Compound	Symmetry	Theory	Result
CoFe2P2Rh	Pmc21	r2SCAN	bare plasma frequency ωpl 1.93 eV; rms electron group velocity at EF 1.82 ×10⁵ m/s; figure of merit ρ0λ 27.1 ×10⁻¹⁶ Ω m²; lowest Drude plasma frequency 1.51 eV; maximum plasma frequency 2.30 eV; ρλ product along the best axis 18.8 ×10⁻¹⁶ Ω m²
Cs2NpSe6U2	C2/m	r²SCAN+rVV10	minimum U–Se interatomic distance 2.89 Å; minimum Np–Se interatomic distance 2.93 Å; minimum Cs–Se interatomic distance 3.61 Å
In2SnY	I-4m2	r2SCAN	bare plasma frequency ωpl 5.41 eV; rms electron group velocity at EF 8.15 ×10⁵ m/s; figure of merit ρ0λ 14.7 ×10⁻¹⁶ Ω m²; lowest Drude plasma frequency 5.08 eV; maximum plasma frequency 5.56 eV; ρλ product along the best axis 14.2 ×10⁻¹⁶ Ω m²
TaTe8Zr3	R-3m	r²SCAN+rVV10	DOS-weighted average of E − EF over occupied Te 5p states -2.86 eV